Computed values

We ran r2SCAN on an O atom (bonded to 1 Ga and 3 Zn at 1.82 to 2.25 Å) in amorphous Ga-Zn-O with Ga:Zn = 1:1 (sample 7, generated by quenching, no defect introduced) (remark: such values missed their lab check; a learned potential made the glass) and found that its C_Q (e²qQ/h) of ¹⁷O is -3.52 MHz and its asymmetry parameter η of the electric field gradient tensor is 0.43. We ran LAK on r2SCAN geometries on an O atom (bonded to 3 Ga; 2.94 Å from the defect) at interstitial H (charge +1; as a hydroxyl; nearest metals Ga at 2.4 Å, Ga at 2.4 Å, Zn at 2.4 Å, Ga at 2.8 Å and Zn at 3.1 Å) in In-Ga-Zn oxide (amorphous, 1:4:1 metal atomic ratio) (remark: such values missed their lab check; a learned potential made the glass) and found that its C_Q (e²qQ/h) of ¹⁷O is 4.41 MHz. When an O atom (bonded to 1 Ga and 3 Zn at 1.87 to 2.18 Å) (the higher in coupling of 2 such) in amorphous Ga-Zn oxide (Ga:Zn = 1:2) (defect-free, quenched sample 4) is calculated with HSE06 on r2SCAN geometries (remark: such values missed their lab check; a learned potential made the glass), the C_Q (e²qQ/h) of ¹⁷O is 2.31 MHz. We ran HSE06 on r2SCAN geometries on an O atom (bonded to 2 In and 1 Ga; to 3 In and 1 Ga without the defect; 2.86 Å from the defect) at interstitial H (charge -1; as a hydroxyl; nearest metals Zn at 2.3 Å, In at 2.6 Å, Ga at 2.8 Å, In at 2.9 Å and Zn at 3.0 Å) in In-Ga-Zn oxide (amorphous, 5:1:3 metal atomic ratio) (remark: such values missed their lab check; a learned potential made the glass; it may ionize in a larger cell; metals trap two of the electrons, and in HSE06 such forms are almost never as stable as charge +1) and found that its C_Q (e²qQ/h) of ¹⁷O is -2.53 MHz. We ran HSE06 on r2SCAN geometries on an O atom (bonded to 1 In and 2 Ga at 1.87 to 2.12 Å) in amorphous In-Ga-O with In:Ga = 1:2 (sample 8, generated by quenching, no defect introduced) (remark: such values missed their lab check; a learned potential made the glass) and found that its C_Q (e²qQ/h) of ¹⁷O is 5.35 MHz. We ran r2SCAN on an O atom (bonded to 2 In and 1 Ga; 2.40 Å from the defect) at interstitial H (charge -1; as a hydroxyl; nearest metals In at 2.6 Å, In at 2.6 Å, Ga at 2.8 Å, Ga at 2.9 Å and In at 2.9 Å) in amorphous In-Ga-O with In:Ga = 2:1 (remark: such values missed their lab check; a learned potential made the glass; it may ionize in a larger cell; metals trap two of the electrons, and in HSE06 such forms are almost never as stable as charge +1; includes a lasting rearrangement of the glass) and found that its C_Q (e²qQ/h) of ¹⁷O is 3.37 MHz and its asymmetry parameter η of the electric field gradient tensor is 0.76. We ran HSE06 on r2SCAN geometries on an O atom (bonded to 2 In, 1 Ga and 1 Zn; 2.70 Å from the defect) at an O vacancy holding one H (charge +1; as H on metal; the missing O was bonded to 2 In and 1 Ga; nearest metals Ga at 1.9 Å, In at 2.3 Å, In at 2.3 Å, Zn at 3.0 Å and In at 3.7 Å) in In-Ga-Zn oxide (amorphous, 1:2:1 metal atomic ratio) (remark: such values missed their lab check; a learned potential made the glass) and found that its C_Q (e²qQ/h) of ¹⁷O is -3.87 MHz. We ran r2SCAN on an O atom (neighbours Ga at 1.84 Å (which has 4 O), Zn at 1.89 Å (4 O), In at 2.12 Å (5 O); 2.64 Å from the defect) at interstitial H (charge -1; as H on metal; nearest metals Zn at 1.7 Å, In at 2.0 Å, In at 2.8 Å, Zn at 3.1 Å and Ga at 3.4 Å) in In-Ga-Zn oxide (amorphous, 1:1:2 metal atomic ratio) (remark: such values missed their lab check; a learned potential made the glass; usually not the lowest form at this charge) and found that its C_Q (e²qQ/h) of ¹⁷O is 5.54 MHz and its asymmetry parameter η of the electric field gradient tensor is 0.53.